First-principles data

Compound, Space group, Case, Functional, Hole mass (harmonic mean over directions) [m_e]
gamma-Si3N4, Fd-3m, at 8 GPa, GFN1-xTB (tight binding), 0.905